First-principles data

| Compound | Symmetry | Method | Remark | Surface energy [J/m²] |
|---|---|---|---|---|
| Mn5Sc3Ti4O16(001) | Pm | DFT (r2SCAN) | may be polar | 1.20 |